First-principles data

| Crystal | Space group | Case | Theory | Remark | Result | measured |
|---|---|---|---|---|---|---|
| Nb4MoS10 | R3m | neutral vacancy on the S sublattice (V_S) (site 5 of 10), 45-atom cell, chemical potentials of the pure elements | r²SCAN+D3(BJ)-ATM | - | E_f 2.53 eV | - |
| kappa-Co3AlC | Pm-3m | - | optPBE-vdW | - | DOS near EF (about ±0.4 eV) 0.710 states/eV per atom | - |
| CrRu2(100) | Pnma | t_film = 5.1 Å | PBEsol | - | work function φ 4.74 eV | - |
| CoIn6 | P4/mmm | Mg substituting for In (site 2 of 3), 1 in 24 | r2SCAN | - | DOS near EF (about ±0.4 eV) 0.566 states/eV per atom | - |
| Ti5Si | Cmmm | - | r2SCAN | - | cell parameter a 3.907 Å; lattice parameter b 12.97 Å; c-axis lattice parameter 3.817 Å; density 4.592 g/cm³; ⟨dNN⟩ 2.733 Å; minimum interatomic distance 2.731 Å | - |
| ZrTi3O8 | P-4m2 | neutral vacancy on the Ti sublattice (V_Ti) (site 2 of 2), 48-atom simulation cell | r2SCAN | - | net μ_spin per cell 4 μB; largest local magnetic moment (spin contribution) 0.830 μB | - |
| CaPdAuAg | I-4m2 | - | r2SCAN | - | enthalpy of formation -0.49 eV/atom | - |
| ScAu3O6 | P-1 | - | PBEsol | - | Voigt–Reuss–Hill shear modulus 38.49 GPa; Young's modulus (Voigt–Reuss–Hill average) 103.9 GPa; Poisson's ratio (Voigt–Reuss–Hill average) 0.350 | - |
| MoNi2 | - | (001) film, about 8 Å thick ({0001} on the underlying hexagonal axes), with Pd for the outermost Ni | LDA | doubtful: the average over energy may be far from the value at the Fermi level itself, and can even change the other way | DOS near EF (about ±0.2 eV) 0.927 states/eV per atom | - |
| LaYAgAl | F-43m | (110) surface, 7.8 Å film | r2SCAN | doubtful: the cell's symmetry or starting geometry may have kept it from a lower structure | surface formation energy 0.96 J m⁻² | - |
| Al5P2AsSb2(100) | Imm2 | t_film = 8.2 Å | PBEsol+D3 | - | electron affinity 4.07 eV | - |
| V5Ru6Si(010) | Cmmm | t_film = 6.3 Å | N12 | - | work function φ 4.49 eV | - |
| Zr3Ge2 | P4/mbm | Hf-for-Zr substitution (Hf_Zr) (4-fold site), on 1 of 18 sublattice sites | OFR2 | doubtful: it includes the strain energy of another functional's geometry | energy of substitution 0.16 eV | - |
| Pd6InBi2 | - | film, in (10-10) orientation,, ≈13-Å-thick layer with the outermost Pd substituted by Zn, indices in the ordered crystal's lattice basis | PBEsol | - | ⟨dNN⟩ 2.659 Å; vertical height h between the lowest and highest atoms 11.49 Å; distance from a substituent to the closest unsubstituted atom of the slab 2.546 Å | - |
| hexagonal WSi2 | P6222 | - | HISS | - | calculated widest band gap in the vicinity of the Fermi level 0.529 eV; calculated energy of the lowest unoccupied state relative to the highest occupied state 0.529 eV | WSi2 (hexagonal, P6222): band gap = 0.4 eV (film, from temperature dependence of resistivity, resistivity versus temperature) |
| La6GeAs3S2 | P-1 | Si-for-As substitution (Si_As) (site 2 of 2), on 1 of 9 sublattice sites | SG4 | doubtful: it includes the strain energy of another functional's geometry | energy of substitution 2.09 eV | - |
| HfMoCN | P31m | Cr-for-Mo substitution (Cr_Mo) (6-fold site), with 16.7% chromium | PBEsol | - | DOS near EF (about ±0.4 eV) 0.456 states/eV per atom | - |
| Sc6ZnAl5(010) | Cmmm | t_film = 21.2 Å | SG4 | doubtful: it includes the strain energy of another functional's geometry | surface formation energy 1.52 J m⁻² | - |
| Cu7In6(10-11) | R-3m | t_film = 13.3 Å | HSEsol | - | work function φ 4.23 eV | - |
| Sr3ZnNb2O9 | P-3m1 | - | HSE06 | - | calculated electronic band gap 4.43 eV | - |
| Ba2GaSe(100) | Cmcm | t_film = 9.4 Å | r2SCAN | - | surface formation energy 0.64 J m⁻² | - |
| Ti2Nb2C3 | C2/m | (001) surface, 15.8 Å film | HSE06 | - | calculated electronic band gap 0.00 eV | - |
| Ta8Sn(100) | I4/mmm | t_film = 19.6 Å | BEEF-vdW | - | DOS near EF (about ±0.2 eV) 1.054 states/eV per atom | - |
| GaAl4N5(110) | I4/m | t_film = 18.3 Å | PET-OMat-S (machine-learned potential) | - | surface formation energy 2.03 J m⁻² | - |
| Ti4Ag3Au3 | Cmmm | - | N12 | - | magnetic moment per atom 0.04 μB per atom | - |
| TbTi2Ga4(101) | I4/mmm | t_film = 8.4 Å | r2SCAN | doubtful: the cell isn't fully relaxed | work function φ 4.44 eV | - |
| Ga2AlPSb2 | I-4m2 | neutral vacancy on the Al sublattice (V_Al), 30-atom cell, chemical potentials of the pure elements | PET-OMat-S (machine-learned potential) | - | E_f 1.86 eV | - |
| Cu2CdGeS3Te | Cm | - | vdW-DF2 | - | calculated energy of the lowest unoccupied state relative to the highest occupied state 0.130 eV | - |
| Ruddlesden-Popper Ba2SnO4 | I4/mmm | Si substituting for O (next to 1 Sn), 1 in 20 | r2SCAN | - | energy of substitution 8.12 eV | - |
| Ba6Mg5Ag | Cmmm | (010) surface, 9.0 Å film | AM05 | doubtful: it includes the strain energy of another functional's geometry | surface formation energy 0.61 J m⁻² | - |
| Ca3VN3(001) | Cmcm | t_film = 7.5 Å | PBEsol | - | VBM depth below vacuum 2.96 eV | - |
| Pt2Si | I4/mmm | Zn-for-Pt substitution (Zn_Pt), with 3.12% zinc | LDA | - | DOS near EF (about ±0.4 eV) 0.309 states/eV per atom | - |